As measured, ZnSeO3·H2O (P21/c) has a density of 3.886 g/cm³ (monoclinic, calculated from lattice parameters, X-ray density). At the r2SCAN level, ZnSeO3·H2O (P2_1/c) shows a density of 3.86 g/cm³, an energy above competing phases of 4 meV/atom and a cohesive energy of 3.64 eV/atom.
At the r2SCAN level, LaTeF (P63/mmc) shows a density of 6.49 g/cm³, an energy above competing phases of 9 meV/atom and a cohesive energy of 5.41 eV/atom.
According to r2SCAN+U, CuZnMoO5 (C2/m) has a density of 4.59 g/cm³ and an energy above competing phases of 51 meV/atom.
Experimentally, TaB2 (P6/mmm) has a density of 12.54 g/cm³ (hexagonal, theoretical density from lattice). According to revTPSS, hexagonal TaB2 has a density of 12.43 g/cm³ and a states at Fermi level of 0.32 per eV per atom.
According to r2SCAN, Mg2HgZn2Se5 (I-4m2) has a density of 5.07 g/cm³, an energy above competing phases of 22 meV/atom and a cohesive energy of 2.91 eV/atom.
As measured, Cu2GeSe3 (tetragonal) has a density of 5.63 g/cm³ (300 K). At the r2SCAN level, Cu2GeSe3 (Cc) shows a density of 5.61 g/cm³, an energy above competing phases of 12 meV/atom and a cohesive energy of 3.50 eV/atom.
According to r2SCAN, K4Ta3NbO12 (R-3m) has a density of 6.42 g/cm³, an energy above competing phases of 3 meV/atom and a cohesive energy of 6.28 eV/atom.
According to r2SCAN+rVV10, Ga2SiTe (I-42d) has a density of 4.81 g/cm³, an energy above competing phases of 28 meV/atom and a cohesive energy of 3.53 eV/atom.
At the r2SCAN level, Ge2Te3 (C2/m) shows a density of 4.59 g/cm³, an energy above competing phases of 20 meV/atom and a cohesive energy of 2.95 eV/atom.
According to r2SCAN, NaZnAl (Imma) has a density of 3.34 g/cm³, an energy above competing phases of 20 meV/atom, a cohesive energy of 2.07 eV/atom and a states at Fermi level of 0.27 per eV per atom.
In experiments on GaF3 (R-3c), the density is 4.5 g/cm³ and the cohesive energy is 4.35 eV per atom (heats of formation). At the r2SCAN level, alpha-GaF3 shows a density of 4.57 g/cm³, an energy above competing phases of -1028 meV/atom and a cohesive energy of 4.27 eV/atom.
At the r2SCAN level, ThMn2Co3 (P6/mmm) shows a density of 9.46 g/cm³, an energy above competing phases of 109 meV/atom, a cohesive energy of 4.50 eV/atom and a states at Fermi level of 0.96 per eV per atom.
At the r2SCAN level, ScZrTcRu (F-43m) shows a density of 8.20 g/cm³, an energy above competing phases of 88 meV/atom, a cohesive energy of 6.01 eV/atom and a states at Fermi level of 1.05 per eV per atom.
According to r2SCAN+rVV10, Pt3Te8 (R-3) has a density of 9.66 g/cm³, an energy above competing phases of 84 meV/atom, a cohesive energy of 3.76 eV/atom and a states at Fermi level of 0.51 per eV per atom.
At the r2SCAN+rVV10 level, Ni8Ge2B3 (Pmmn) shows a density of 8.47 g/cm³, an energy above competing phases of -22 meV/atom, a cohesive energy of 5.42 eV/atom and a states at Fermi level of 0.24 per eV per atom.
At the r2SCAN level, Ti8ON3 (Cmmm) shows a density of 4.98 g/cm³, an energy above competing phases of 8 meV/atom, a cohesive energy of 6.14 eV/atom and a states at Fermi level of 0.45 per eV per atom.
According to r2SCAN+rVV10, YAlSe3 (Pm) has a density of 4.22 g/cm³, an energy above competing phases of 25 meV/atom and a cohesive energy of 4.81 eV/atom.
At the r2SCAN+rVV10 level, Pr3CuN3 (P4/mmm) shows a density of 7.39 g/cm³, an energy above competing phases of 47 meV/atom and a states at Fermi level of 0.32 per eV per atom.
According to r2SCAN, Y6IrCd5 (Immm) has a density of 7.18 g/cm³, an energy above competing phases of -3 meV/atom, a cohesive energy of 3.59 eV/atom and a states at Fermi level of 0.62 per eV per atom.
According to r2SCAN+rVV10, K3BiAs6Se12 (P-3) has a density of 4.56 g/cm³, an energy above competing phases of -14 meV/atom and a cohesive energy of 3.05 eV/atom.
At the r2SCAN level, Sr2CuCoN2 (P4_2/mnm) shows a density of 5.26 g/cm³, an energy above competing phases of 13 meV/atom, a cohesive energy of 4.19 eV/atom and a states at Fermi level of 0.03 per eV per atom.
At the r2SCAN level, ZnSc2O4 (Fd-3m) shows a density of 4.38 g/cm³, an energy above competing phases of 41 meV/atom and a cohesive energy of 6.17 eV/atom.
According to r2SCAN, Tb2V2O7 (Fd-3m) has a density of 7.01 g/cm³ and an energy above competing phases of 62 meV/atom.
According to r2SCAN, Zn2SiTe4 (I-4) has a density of 5.34 g/cm³, an energy above competing phases of 23 meV/atom and a cohesive energy of 2.73 eV/atom.